Simulation summary

Calculations on the (010) face of VAgK2S4 in Fddd, No. 70 (12.8 Å film) with HISS yield a computed direct band gap of 2.358 eV.
With HISS+SOC, we obtain for the (100) face of BiLuO3 in Pnma, No. 62 (9.1 Å film) a computed direct band gap of 3.522 eV.
Calculations on the (100) face of BeCN2 in I-4m2, No. 119 (11.8 Å film) with LDA yield a computed direct band gap of 4.039 eV.
Calculations on HfTl2Br2I4 in C2/m, No. 12 with HSE06 yield a computed direct band gap of 3.088 eV.